V_Sb^0 (site 3 of 5) in In5Ga2As2Sb5 (R3m, No. 160) (42-atom simulation cell, with respect to the elemental phases) was studied in PBEsol (remark: doubtful: it relaxed to a cell whose proportions differ from the given one's by over 8%), where its formation energy equals 1.9 eV.
A neutral Te vacancy (site 1 of 8) in MgCd5Hg2Te8 (Pm) (32-atom cell, from the pure elements) was studied in LDA (remark: doubtful: the cell isn't fully relaxed), where its formation energy equals 0.9 eV.
V_Al^0 (site 2 of 3) in GaAlAs2 (P1, No. 1) (24-atom simulation cell, with respect to the elemental phases) was studied in r²SCAN (remark: doubtful: it includes the strain energy of another functional's geometry), where its formation energy equals 4.3 eV.
A neutral Pd vacancy (site 2 of 4) in Pd3Bi (Pmma) (32-atom cell, Bi-rich) was studied in PBEsol, where its formation energy equals 0.2 eV.
Ge_i^0 in Ge2Si5 (I-4m2, No. 119) (70-atom simulation cell, Ge-rich chemical potentials) was studied in PET-OMat-S (machine-learned potential), where its formation energy equals 3.5 eV.
Pt_Ag^0 in Pt7Ag (Fm-3m, No. 225) (32-atom simulation cell, Ag-rich chemical potentials) was studied in TM (remark: doubtful: it includes the strain energy of another functional's geometry), where its formation energy equals 0.4 eV.
P_i^0 in InAl3P2As2 (Pm, No. 6) (32-atom simulation cell, with respect to the elemental phases) was studied in PBEsol, where its formation energy equals 2.3 eV.
Within HSE06, a neutral Hf vacancy in HfZr4Ag (P4/mmm) (24-atom cell, from the pure elements) (remark: doubtful: it includes the strain energy of another functional's geometry) is found to have a formation energy of 2.4 eV.